According to r²SCAN+rVV10, Pbcn-phase HfO₂ with Al and V substituting 3.12% and 3.12% of the cations, respectively (zero external stress, random alloy modelled by one Hf₃₀AlVO₆₄ SQS) has a mean atomic charge of Al from Bader analysis of 2.60 e, a mean atomic charge of Hf from Bader analysis of 2.74 e, a mean atomic charge of V from Bader analysis of 2.39 e and a mean atomic charge of O from Bader analysis of -1.36 e.
At the r²SCAN+rVV10 level, layered hexagonal phase of AlN containing zinc at 16.7% and silicon at 16.7% of the cation sites, constrained to stay flat (in-plane cell vectors of the wurtzite phase's (0001) plane scaled by +1% biaxial strain, one special quasi-random Al₃₂Zn₈Si₈N₄₈ cell) shows a mean atomic charge of Al from Bader analysis of 2.52 e, a mean atomic charge of Zn from Bader analysis of 1.14 e, a mean atomic charge of Si from Bader analysis of 3.16 e and a mean atomic charge of N from Bader analysis of -2.40 e.